{"compound": "SrAu3Sn2", "space_group": "C2/m", "system": "(100) surface, 8.3 Å film", "method": "HISS", "remark": "doubtful: it includes the strain energy of another functional's geometry", "E_surf [J/m^2]": 0.57}
{"compound": "Cu2Al3", "space_group": "P-3m1", "system": "(11-20) facet, 4.1 Å film", "method": "r²SCAN+D4", "E_surf [J/m^2]": 1.30}
{"compound": "Ti2Mo", "space_group": "I4/mmm", "system": "(001) surface, 18.9 Å film", "method": "TM", "remark": "doubtful: it includes the strain energy of another functional's geometry", "E_surf [J/m^2]": 1.83}
{"compound": "WMo2Ge6", "space_group": "Immm", "system": "(010) facet, 16.4 Å film", "method": "r²SCAN+SOC", "remark": "doubtful: it includes the strain energy of another functional's geometry", "E_surf [J/m^2]": 1.58}
{"compound": "Ti3Cu2O", "space_group": "P4_132", "system": "(001) facet, 5.0 Å film", "method": "r²SCAN", "E_surf [J/m^2]": 2.22}
{"compound": "Y4RhNi", "space_group": "C2/c", "system": "(110) facet, 12.4 Å film", "method": "GGA-PBEsol", "E_surf [J/m^2]": 1.09}
{"compound": "Rb2KOCl", "space_group": "Cmcm", "system": "(110) facet, 3.9 Å film", "method": "optPBE-vdW", "remark": "doubtful: it includes the strain energy of another functional's geometry", "E_surf [J/m^2]": 0.34}
{"compound": "CdGa2HfO6", "space_group": "P-3m1", "system": "(10-10) facet, 8.9 Å film", "method": "GGA-PBEsol", "E_surf [J/m^2]": 0.68}
{"compound": "LaNiO3", "space_group": "C2/c", "system": "(010) facet, 10.9 Å film", "method": "GGA-PBEsol", "E_surf [J/m^2]": 1.20}
{"compound": "VMo4", "space_group": "R-3m", "system": "(0001) surface, 8.9 Å film", "method": "HSE", "remark": "doubtful: it includes the strain energy of another functional's geometry", "E_surf [J/m^2]": 3.46}
{"compound": "TiV2Ir", "space_group": "F-43m", "system": "(110) facet, 8.5 Å film", "method": "GGA-PBEsol", "E_surf [J/m^2]": 2.88}
{"compound": "BaCo2F6", "space_group": "P-31m", "system": "(11-20) facet, 5.3 Å film", "method": "HISS", "remark": "doubtful: it includes the strain energy of another functional's geometry", "E_surf [J/m^2]": 0.45}
{"compound": "VNb2TaO8", "space_group": "Imm2", "system": "(010) facet, 6.8 Å film", "method": "GGA-PBEsol", "remark": "not the ground state", "E_surf [J/m^2]": 0.75}
{"compound": "NaIBr3", "space_group": "P-1", "system": "(001) facet, 16.1 Å film", "method": "WC", "remark": "doubtful: it includes the strain energy of another functional's geometry", "E_surf [J/m^2]": 0.04}
{"compound": "Ru2Co2NiAl5", "space_group": "Amm2", "system": "(010) facet, 8.1 Å film", "method": "r²SCAN", "E_surf [J/m^2]": 2.36}
{"compound": "Ta2Co2Al", "space_group": "P4/mbm", "system": "(100) facet, 13.6 Å film", "method": "GGA-PBEsol", "E_surf [J/m^2]": 2.90}
{"compound": "Pd4CuSn", "space_group": "C2/m", "system": "(010) facet, 17.2 Å film", "method": "MACE-MPA-0 (machine-learned potential)", "E_surf [J/m^2]": 1.30}
{"compound": "AuInSb", "space_group": "P3m1", "system": "(11-20) facet, 6.1 Å film", "method": "HSE", "remark": "doubtful: it includes the strain energy of another functional's geometry", "E_surf [J/m^2]": 0.44}
{"compound": "Sc4SnBiN2", "space_group": "P-6m2", "system": "(11-20) facet, 6.6 Å film", "method": "GGA-PBEsol", "E_surf [J/m^2]": 1.39}
{"compound": "Ti2VSi3", "space_group": "Amm2", "system": "(010) surface, 5.6 Å film", "method": "PET-OMat-S (machine-learned potential)", "E_surf [J/m^2]": 2.00}
{"compound": "Cu2SiSeTe2", "space_group": "Cmc21", "system": "(100) surface, 12.2 Å film", "method": "PET-OMat-S+D3(BJ) (machine-learned potential)", "E_surf [J/m^2]": 0.43}
{"compound": "Cu3In", "space_group": "P6_3/mmc", "system": "(0001) facet, 10.7 Å film", "method": "GGA-PBEsol", "E_surf [J/m^2]": 1.23}
{"compound": "Ba3TcO6", "space_group": "C2/m", "system": "(010) facet, 6.0 Å film", "method": "MACE-MPA-0 (machine-learned potential)", "E_surf [J/m^2]": 0.43}
{"compound": "ScNbRuRh", "space_group": "F-43m", "system": "(110) facet, 13.4 Å film", "method": "r²SCAN-L", "remark": "doubtful: it includes the strain energy of another functional's geometry", "E_surf [J/m^2]": 1.67}